Computed values

Compound, Space group, System, Method, Orientationally averaged κ_ph at T = 300 K from the BTE with MLIP force constants [W m⁻¹ K⁻¹], "Largest principal value of the lattice thermal conductivity tensor at 300 K (machine learning interatomic potential, phonon BTE) [W m⁻¹ K⁻¹]", "Lattice contribution to the thermal conductivity at 300 K, minimized over direction (Boltzmann equation, ML interatomic potential) [W m⁻¹ K⁻¹]", "Lattice thermal conductivity anisotropy ratio κ_max/κ_min at 300 K (BTE, machine-learned potential)", MLIP-BTE average κ_lat at 300 K with no isotope scattering [W m⁻¹ K⁻¹], Average phonon linewidth as a percentage of frequency at 300 K from a BTE calculation with a machine learning potential (MLP) [%]
Mg13HgSi7, R3, temperature: 300, "Boltzmann equation in PET-MAD, on a structure that the potential relaxed and DFT didn't", 1.95, 2.31, 1.78, 1.30, 2.00, 2.10